r2SCAN run on t-ZrO2, substitutional Ta on the Zr site, 1 out of 8 finished: substitution energy E_sub = 3.5 eV
rev-vdW-DF2 run on MgPb3O4 [I4mm], nanosheet, 2-layer (remark: doubtful) finished: ionisation energy = 4.6 eV
LDA run on Janus SnSSe [P3m1], sheet, 5 layers (remark: doubtful) finished: ionisation energy = 5.5 eV
r2SCAN run on PdSe2 [Pa-3] finished: enthalpy of formation = -0.3 eV per atom
r2SCAN run on Pd5CdAs [P4/mmm], neutral Cd self-interstitial, 28-atom supercell finished: density of states N(E) averaged over approximately E_F ± 0.4 eV = 0.276 states/eV per atom
PBE run on HfTiO4 [P21/c], (001) surface, 7.8 Å film finished: average nearest-neighbor distance ⟨d_NN⟩ = 1.925 Å, slab thickness between the outermost nuclei = 6.663 Å, separation of the closest pair of atoms = 1.811 Å
r2SCAN run on Co4Pd3(100) slab [C2/m], 15.6 Å thick film (remark: doubtful: it includes the strain energy of another functional's geometry) finished: surface energy per unit area = 2.0 J/m^2
PBEsol run on Y3AlN4(11-20) slab [R-3m], 5.0 Å thick film finished: calculated lowest direct bandgap = 0.235 eV
PBE+D3(BJ) run on ordered WS0.75Se1.25 [P3m1], neutral vacancy on the W sublattice (site 1 of 4), 36-atom simulation cell, with respect to the elemental phases finished: energy of formation = 5.3 eV
revPBE run on BaSrTiO4 [I4mm] (remark: doubtful) finished: hole conductivity effective mass (directional harmonic mean) = 1.817 m₀
PBEsol run on ScCoSn [Fmmm] finished: length of lattice vector a = 5.389 Å, b = 8.504 Å, c-axis lattice parameter = 9.017 Å, ρ = 7.156 g/cm³, average nearest-neighbor distance ⟨d_NN⟩ = 2.648 Å, separation of the closest pair of atoms = 2.627 Å
PBEsol run on MoAlB MAB phase [Cmcm], substitutional N on the B site, 1 out of 10 finished: substitution energy E_sub = 3.0 eV
PBEsol run on cubic perovskite BaRuO3, substitutional Rb on the Ba site, 1 out of 7 finished: substitution energy E_sub = 3.1 eV
LDA run on scheelite-type SrMoO4 [I41/a] (remark: doubtful: it includes the strain energy of another functional's geometry) finished: enthalpy of formation = -2.9 eV per atom [measured: formation enthalpy -371.3 kcal/mol, or -2.684 eV/atom (298 K)]
r2SCAN run on Si7C [P-43m], substitutional P on the C site, 1 out of 4 (remark: doubtful) finished: density of states N(E) averaged over approximately E_F ± 0.4 eV = 0.110 states/eV per atom
WC run on TaW2N3 [Pm] finished: density of states N(E) averaged over approximately E_F ± 0.4 eV = 0.461 states/eV per atom
SevenNet-l3i5 (machine-learned potential) run on ordered Mg0.25Zn0.75O [P3m1] finished: volume per atom = 12 Å³ per atom
LDA run on SnC [P6_3mc], substitutional In on the Sn site (site 2 of 2), 1 out of 16 finished: calculated largest energy gap near the Fermi level = 1.540 eV, calculated energy of the lowest unoccupied state relative to the highest occupied state = 0.000 eV
HSE06@PBE run on BeGeAs2 [I-42d] finished: calculated band-gap energy = 1.2 eV
LDA run on AgLiS [Cmcm], (100) surface, 4.5 Å film finished: electron affinity (EA) = 3.5 eV
BLYP run on L11 PtCu [R-3m], (10-10) surface, 6.2 Å film finished: work function = 4.9 eV
revPBE run on β-Ga2O3(100) slab, 11.9 Å thick film (remark: doubtful: it includes the strain energy of another functional's geometry) finished: surface energy per unit area = 0.4 J/m^2
PBE run on Si2GeSn [P-4m2] finished: length of lattice vector a = 4.122 Å, c-axis lattice parameter = 5.860 Å
PBEsol run on Pd, substitutional Zn atom, 1 out of 27 (remark: doubtful) finished: density of states N(E) averaged over approximately E_F ± 0.4 eV = 1.399 states/eV per atom